Simulation summary

## clean Rh(111) surface, surface Rh atom (bonded to 9 Rh, and to S of the adsorbate; 0.1 Å above the adsorbate-free surface's top heavy atom) beside intact adsorbed thiophene, coverage = 1.01/nm2
PBEsol ΔSCF on r2SCAN+rVV10 geometries results
remark: its lab check passed, but had no case like this; at best metastable, as a reacted form is lower
Rh 3d5/2 binding energy (referenced to the Fermi level, calibrated to one measured line): 307.10 eV
Rh 3d5/2 core-level shift with respect to the substrate line: -0.12 eV